compound	symmetry	system	functional	result
TaMoN2	P-3m1	-	DFT (PBEsol)	lattice parameter along the a axis 2.863 angstrom; c-axis lattice parameter 5.734 angstrom; ρ$_{calc}$ 12.44 g/cm^3; ⟨d$_{NN}$⟩ 2.183 angstrom; closest atom–atom distance 2.179 angstrom
3C-AlN	-	O substituting for N (O$_\text{N}$), sublattice concentration 1/27	r2SCAN meta-GGA	lattice parameter along the a axis 4.368 angstrom; doped-site bond distance d$_{avg}$, averaged over the 4 nearest neighbours 1.959 angstrom; change in average atomic volume -0.099 %
GaAlO3	R3c	Ge substituting for Al, 12.5% Ge	DFT (PBEsol)	lattice parameter along the a axis 4.928 angstrom; c-axis lattice parameter 13.28 angstrom; doped-site bond distance d$_{avg}$, averaged over the 6 nearest neighbours 2.023 angstrom; change in average atomic volume 2.188 %
ordered Hg$_{0.2}$Zn$_{0.8}$S	No. 160	Cl substituting for S (Cl$_\text{S}$) (site 3 of 5), Cl doping level: 20%	DFT (PBEsol)	lattice parameter along the a axis 3.867 angstrom; c-axis lattice parameter 49.89 angstrom; doped-site bond distance d$_{avg}$, averaged over the 4 nearest neighbours 2.571 angstrom; change in average atomic volume 5.754 %